First-principles data

| formula | symmetry | theory | formation energy referenced to the I-42d phases of MgGeAs2 and MgGeSb2 [meV per atom] |
|---|---|---|---|
| Mg2Ge2SbAs3 | C2 | HSE06 | 12.76 |